First-principles data

NaSrMg$_{2}$F$_{7}$ (Imma, orthorhombic) by r2SCAN + spin-orbit coupling -> spin splitting ΔE$_{VB}$ 0.00 meV, VB spin-splitting coefficient α 0.00 eV Å, conduction band spin-splitting energy 0.00 meV, conduction-band spin-splitting coefficient α 0.00 eV Å
wurtzite AlN (P63mc) by r2SCAN + spin-orbit coupling -> spin splitting ΔE$_{VB}$ 0.00 meV, conduction band spin-splitting energy 0.00 meV
Lu$_{6}$Ge$_{4}$O$_{17}$ (P2/c, monoclinic) by r2SCAN + spin-orbit coupling -> spin splitting ΔE$_{VB}$ 0.00 meV, VB spin-splitting coefficient α 0.00 eV Å, conduction band spin-splitting energy 0.00 meV, conduction-band spin-splitting coefficient α 0.00 eV Å
NaZn$_{4}$P$_{3}$ (R$\bar{3}$m, rhombohedral) by r2SCAN + spin-orbit coupling -> spin splitting ΔE$_{VB}$ 0.00 meV, VB spin-splitting coefficient α 0.00 eV Å, conduction band spin-splitting energy 0.00 meV, conduction-band spin-splitting coefficient α 0.00 eV Å
Ba4N2IBr (R-3m) by r2SCAN + spin-orbit coupling -> spin splitting ΔE$_{VB}$ 0.00 meV, VB spin-splitting coefficient α 0.00 eV Å, conduction band spin-splitting energy 0.00 meV, conduction-band spin-splitting coefficient α 0.00 eV Å
Ag$_{2}$SnTe$_{3}$ (Cmc2$_{1}$, orthorhombic) by r2SCAN + spin-orbit coupling -> spin splitting ΔE$_{VB}$ 80 meV, VB spin-splitting coefficient α 2.8 eV Å, conduction band spin-splitting energy 31 meV, conduction-band spin-splitting coefficient α 1.6 eV Å
Na$_{2}$ZrSiO$_{5}$ (P2$_{1}$/c, monoclinic) by r2SCAN + spin-orbit coupling -> spin splitting ΔE$_{VB}$ 0.00 meV, VB spin-splitting coefficient α 0.00 eV Å, conduction band spin-splitting energy 0.00 meV, conduction-band spin-splitting coefficient α 0.00 eV Å
Na$_{2}$TlNbS$_{4}$ (Fmm2, orthorhombic) by r2SCAN + spin-orbit coupling -> spin splitting ΔE$_{VB}$ 0.00 meV, VB spin-splitting coefficient α 0.06 eV Å, conduction band spin-splitting energy 0.00 meV
BaTiV$_{2}$O$_{8}$ (C2/m, monoclinic) by r2SCAN + spin-orbit coupling -> spin splitting ΔE$_{VB}$ 0.00 meV, VB spin-splitting coefficient α 0.00 eV Å, conduction band spin-splitting energy 0.00 meV, conduction-band spin-splitting coefficient α 0.00 eV Å
BiAsO$_{4}$ (Pmn2$_{1}$, orthorhombic) by r2SCAN + spin-orbit coupling -> spin splitting ΔE$_{VB}$ 29 meV, conduction band spin-splitting energy 620 meV
AgCuGa$_{2}$O$_{4}$ (P$\bar{6}$m2, hexagonal) by r2SCAN + spin-orbit coupling -> spin splitting ΔE$_{VB}$ 0.00 meV, conduction band spin-splitting energy 0.00 meV
2H-AgGaO2 (P63/mmc) by r2SCAN + spin-orbit coupling -> spin splitting ΔE$_{VB}$ 0.00 meV, VB spin-splitting coefficient α 0.00 eV Å, conduction band spin-splitting energy 0.00 meV, conduction-band spin-splitting coefficient α 0.00 eV Å